First-principles data

Ru [Fm-3m], in biaxial tension in (100), equal strains in the plane, free along its normal
functional: r2SCAN meta-GGA
remark: run without spin, though a magnetic state lies lower at the highest stress
minimum phonon frequency over q-points commensurate with a small supercell at a biaxial strain of 4% (excluding acoustic modes at Γ, imaginary given as negative): 1.79 THz

N vacancy near the interface of SiO2 on Si3N4 (model 2), 4.9 Å into the amorphous Si3N4 from interface 2, at a site bonded to 3 Si
functional: HSE06 hybrid DFT
remark: one site in one model; the carrier is trapped on other atoms nearby; its rebonding leaves an atom further out short of a bond; this method missed its lab check
effective correlation energy U_eff at charge state +2: -0.74 eV

reaction SiCl* → Cl* + Si* on Si-terminated NbSi2(10-12) precovered with 3.9 N per nm², 1.53 nm² cell
functional: rev-vdW-DF2
remark: this method missed its lab check on clean surfaces' barriers; the layer has a lower arrangement that the search missed; the surface itself rearranges; the search may have missed a lower arrangement of the layer
ΔE_a,app (covered − clean), with gas-phase reference states: -0.05 eV

cubic OsSi [No. 221], isolated 0.62 nm thick (110) slab, 3 atomic layers, 300 K, current along [001]
functional: RPBE on rescaled r²SCAN geometries
remark: not checked against measurements
width-normalised ballistic conductance for a chemical potential shift of -0.2 eV: 7.30 G₀/nm
width-normalised ballistic conductance for a chemical potential shift of -0.1 eV: 8.13 G₀/nm
width-normalised ballistic conductance for a chemical potential shift of +0.1 eV: 7.50 G₀/nm
width-normalised ballistic conductance for a chemical potential shift of +0.2 eV: 7.69 G₀/nm

α-quartz SiO2, Hf_{Si}–Cu_{i} center, charge +1
functional: r2SCAN meta-GGA
remark: such values missed their lab check
O 1s core-electron binding energy shift ΔCEBE referenced to defect-free bulk (initial-state model, mean of 2 atoms at a distance of 1.5 Å from the defect centre): 1.40 eV
O 1s core-electron binding energy shift ΔCEBE referenced to defect-free bulk (initial-state model, mean of 2 atoms at a distance of 2.9 Å from the defect centre): 0.53 eV
Si 2p core-electron binding energy shift ΔCEBE referenced to defect-free bulk (initial-state model, mean of 2 atoms at a distance of 2.9 Å from the defect centre): 0.76 eV
O 1s core-electron binding energy shift ΔCEBE referenced to defect-free bulk (initial-state model, mean of 2 atoms at a distance of 3.3 Å from the defect centre): 1.62 eV
initial-state ΔBE(O 1s) vs. defect-free crystal (single atom at r = 3.6 Å from defect center): 0.80 eV
initial-state ΔBE(O 1s) vs. defect-free crystal (single atom at r = 3.7 Å from defect center): 0.81 eV

parallel bilayer of CdI2-type ZnBr2 on SnSe2, strained to a common lattice, AbC AbC stacked, sites lettered from the bottom, anions in capitals, strained to a common lattice
functional: r²SCAN+rVV10
remark: not checked against measurements
interlayer gap Δz between the interfacial atomic planes: 3.261 Å
electrostatic potential difference (vacuum above minus vacuum below): 94.2 mV
rigid-layer breathing mode frequency: 26.6 1/cm
electron transfer from the bottom layer to the top layer: -2.61 ×10¹² cm⁻²

amorphous In-Zn-O with In:Zn = 2:1, O atom (neighbours Zn at 1.91 Å (which has 4 O), Zn at 1.92 Å (4 O), In at 2.09 Å (5 O), Zn at 2.11 Å (5 O); 3.36 Å from the defect) at an O vacancy holding one H (charge -1; as H on metal; the missing O was bonded to 3 In; nearest metals In at 1.9 Å, In at 2.0 Å, In at 2.7 Å, Zn at 3.0 Å and Zn at 3.1 Å)
functional: r2SCAN meta-GGA
remark: such values missed their lab check; a learned potential made the glass; it may ionize in a larger cell; metals trap two of the electrons, and in HSE06 such forms are almost never as stable as charge +1
¹⁷O NMR quadrupolar coupling parameter C_Q: 2.69 MHz
EFG asymmetry parameter η: 0.41

pristine molybdenum (110) substrate, O atom (bonded to C; one of 2 alike) of intact adsorbed dicobalt hexacarbonyl tert-butylacetylene, coverage 0.65 per nm²
functional: r²SCAN on r²SCAN+rVV10 geometries
remark: partly dissociated, with a bond stretched by over 18%
ground-state q_Bader(O): -1.14 e

the reaction Ir(Me-amd)(CO)2* → Ir(Me-amd)(CO)* + CO* on Ir(111) precovered with 5.6 CO per nm², 1.61 nm² cell, Me-amd: N,N'-dimethylacetamidinate
functional: harmonic transition-state theory on RPBE//rev-vdW-DF2
remark: the barrier may be too high, as the path starts above the reactants' lowest state; may be too fast, as any rise to the separated fragments isn't counted; the reactant is unbound in this method, so this means little
log10 of the rate constant of the forward reaction in s⁻¹ at 200 °C: 13.0
log10 of the rate constant of the forward reaction in s⁻¹ at 300 °C: 13.1
log10 of the rate constant of the forward reaction in s⁻¹ at 400 °C: 13.1

AlP (F-43m) with Zn on 6.25% of the Al sites (1.5×10²¹ cm⁻³), periodic array of neutral dopants, at the undoped r2SCAN lattice, no spin-orbit coupling
functional: LAK on r²SCAN geometries
remark: not checked against measurements
E_V − E_F (undoped host with the same number of holes in jellium): 0.205 eV

the aqueous conversion of [Bi(C2O4)2(H2O)3]⁻ (distorted pentagonal bipyramidal, singlet, ligand bound by 4 carboxyl O) to [Bi(C2O4)2(H2O)2]⁻ (pentagonal pyramidal, singlet, ligand bound by 4 carboxyl O), balanced by liquid water; ligand, in any protonation state: oxalate
functional: r²SCAN-D4/SMD//B3LYP-D4 with no outer waters
remark: not checked against measurements
ΔG° at 25 °C: -5.1 kJ mol⁻¹

Si0.5Ge0.5(100)-(2×1), with one H on each dimer atom, etch step (*GeH)(*Si)2SiH + Cl2(g) → (*Si)2SiHCl + *GeHCl (Cl2 breaking the Si-Ge dimer bond), at the Si that starts bonded to H at 1.49, Si at 2.35, Si at 2.36 and Ge at 2.46 Å, whose 2.46 Å bond breaks, 1.22 nm² cell
functional: HSE06-D3(BJ)//r²SCAN+rVV10
remark: not checked against measurements; one random arrangement of the alloy; the molecule's second half may instead land elsewhere or escape
reaction energy from separated reactants to product: -3.23 eV